Simulation summary

ordered Sn₀.₅Si₀.₅O₂ (Cmmm) was studied in rigid-ion Morse (force field), where its bulk modulus B equals 259 GPa.

Within PET-OMat-S (machine-learned potential), the point defect Pb_Ga in ordered Ga₀.₅Al₀.₅As₀.₅Sb₀.₅ (Pmm2) (1/8 substitution) is found to have a ΔE_sub of 1.08 eV.

Within DFT (LDA), ordered Si₀.₅Sn₀.₅ (P3m1) (remark: doubtful: it includes the strain energy of another functional's geometry) is found to have a formation enthalpy of 0.22 eV/atom.

Within PET-MAD-S 1.6 (machine-learned potential), a (112̄0)-oriented surface of indium gallium aluminum antimonide InGaAlSb₃ (P3m1) (4.4 Å thick) is found to have a specific surface energy of 0.46 J/m².